Computed values

Crystal, Symmetry, System, Method, Remark, Substitution energy [eV]
ordered TiS0.5Te1.5, #6, "Bi_Te (site 2 of 3), 1/12 substitution", HSE06+D3(BJ), doubtful: it includes the strain energy of another functional's geometry, 1.35
Cu2PS4, #121, "Se_P, 1/8 substitution", SevenNet-l3i5 (machine-learned potential), -, 2.20
ScCoAl5, P4/mmm, "Fe substituting for Co, 1 in 4", MACE-MPA-0 (machine-learned potential), -, 0.47
RbScGeBr6, #149, "Cd_Sc, 1/6 substitution", r2SCAN+D3(BJ), doubtful: it includes the strain energy of another functional's geometry, 4.98
tantalum monophosphide (TaP), #109, "Sn_Ta, 1/18 substitution", PET-OMat-S (machine-learned potential), -, 4.31
Hg2ZnTe3, I-4m2, "P substituting for Te (next to 4 Hg), 1 in 15", PBEsol, -, 0.90
thortveitite-type YPS, -, "Rh_Si, 1/6 substitution", r²SCAN, -, 9.46
Ti3GeO8, #115, "Nb_Ti (site 1 of 2), 1/12 substitution", HSE06, doubtful: it includes the strain energy of another functional's geometry, 1.97
MgHg3Se2Te2, #35, "S_Se, 1/8 substitution", r²SCAN, -, 0.01
Hf2Nb2S5Te3, #6, "As_Te (site 3 of 3), 1/6 substitution", r2SCAN+D3(BJ), -, 0.49
Heusler MnIr2Ga, -, "Cr_Mn, 1/8 substitution", r²SCAN, -, 0.32
Rb3SbF6, R3, "Sn substituting for Sb, 1 in 4", PBEsol, -, 0.16
MgRh2NiC, P4/mmm, "Co substituting for Rh, 1 in 12", PET-OMat-S (machine-learned potential), -, 0.53
Hf2Sb, #139, "Cd_Sb, 1/16 substitution", vdW-DF2, doubtful: it includes the strain energy of another functional's geometry, 0.87
Si2N2O, Cmc21, "Se substituting for O, 1 in 12", MS1, doubtful: it includes the strain energy of another functional's geometry, 4.90
LaRhSn2, #166, "Co_Rh, 1/8 substitution", r²SCAN, -, 1.57